Calculated properties

r²SCAN run on LiCuIn2S4 (I-4) finished: CBM effective mass = 0.22 m_e
r²SCAN run on Ti2InC (R3m) finished: Ti 3d PDOS at E_F (states/eV/Ti atom) = 0.47, In 5s PDOS at E_F (states/eV/In atom) = 0.033, In 5p PDOS at E_F (states/eV/In atom) = 0.10, C 2p PDOS at E_F (states/eV/C atom) = 0.022